Simulation summary

- (100)-oriented B19 WIr surface [Pmma], 8.9 Å thick: WC work function 5.13 eV